{"compound": "ordered In0.5Ga0.25Al0.25P", "space_group": "I-4", "method": "revPBE0", "computed energy gap [eV]": 3.01, "measured": "In0.5Ga0.25Al0.25P (alloy, F-43m): band gap = 2.25 eV (disordered alloy, at direct-indirect crossover composition)"}
{"compound": "K2CoF2Br2", "space_group": "C2/m", "system": "+2% biaxial strain in the (001) plane", "method": "PBEsol", "remark": "doubtful: two programs disagree under PBEsol", "strain energy per atom [meV/atom]": 2.561}